Computed values

Calculations on a (110) slab of cubic indium(III) nitride (3.6 Å thick film) with LDA yield a surface energy γ of 1.39 J/m².

Calculations on a (11$\bar{2}$0) slab of rhombohedral ordered Na$_{0.5}$Li$_{0.5}$Cl (space group R$\bar{3}$m) (11.3 Å thick film) with PBEsol yield a surface energy γ of 0.32 J/m².